DFT results

crystal & space group & system & method & energy difference ΔE with respect to the unstrained lattice [meV/atom] & average in-plane stress (tensile positive) [GPa] \\
\hline
TaWMo$_2$ & P2/m, monoclinic & -1% biaxial strain in the (001) plane & EAM (force field) & 4.573 & -4.558 \\